DFT results

crystal	symmetry	system	method	result
tetragonal intermetallic Nb5RhIr4	P4/mmm	193Ir nuclear gamma resonance (NGR) spectrum	DFT (r2SCAN)	average isomer shift relative to Ir metal 1.11 mm/s
monoclinic CH3NH3AsO2·H2O	P21	-	r2SCAN+rVV10	44 component of the elastic stiffness tensor in Voigt notation 8.4 GPa; 55 component of the elastic stiffness tensor in Voigt notation 8.1 GPa; 66 component of the elastic stiffness tensor in Voigt notation 17.6 GPa; 15 component of the elastic stiffness tensor in Voigt notation 1.7 GPa; 25 component of the elastic stiffness tensor in Voigt notation 0.6 GPa; 35 component of the elastic stiffness tensor in Voigt notation -1.0 GPa
YScPt6	P4/mmm	-	DFT (r2SCAN)	nearest-neighbour Pt–Pt distance 2.80 Å; first-neighbor distance r(Sc–Pt) 2.80 Å; first-neighbor distance r(Y–Pt) 2.86 Å
cubic PtGeBi	P213	-	DFT (r2SCAN)	partial DOS of Pt 5d states at E_F per eV and Pt atom 0.13; partial DOS of Ge 4s states at E_F per eV and Ge atom 0.034; partial DOS of Ge 4p states at E_F per eV and Ge atom 0.42; partial DOS of Bi 6s states at E_F per eV and Bi atom 0.019; partial DOS of Bi 6p states at E_F per eV and Bi atom 0.60
monoclinic intermetallic HfTiRh2Bi2	Pm	-	DFT (r2SCAN)	effective mass of electrons 2.50 mₑ
Cr2TaTe6	C2/m	-	r2SCAN+rVV10	V/N 27.6 A^3/atom
orthorhombic intermetallic Ti6MnRu5	Immm	-	DFT (r2SCAN)	total magnetic moment per atom 0.00 μB per atom
triclinic AgC3O2N4H3	P-1	-	r2SCAN + spin-orbit coupling	VB spin splitting 0.00 meV; spin-splitting parameter α of the valence band 0.00 eV Å; spin splitting Δ_CB 0.00 meV; SOC-induced spin-splitting parameter α (conduction band) 0.00 eV Å